DFT results

InZn2Au2 in P4/mbm, (1 0 0) slab, t_film = 3.9 Å; PBEsol+SOC; surface formation energy 0.99 J/m^2
NbTi2Ge2 in P4/mbm, (1 0 0) slab, t_film = 10.2 Å; LDA (remark: doubtful: it includes the strain energy of another functional's geometry); surface formation energy 2.66 J/m^2
YAgS2 in C2/m, (110) surface, 11.5 Å film; HSE06; surface formation energy 0.60 J/m^2
W2Mo in Cmcm, (001) surface, 11.1 Å film; PBEsol; surface formation energy 3.44 J/m^2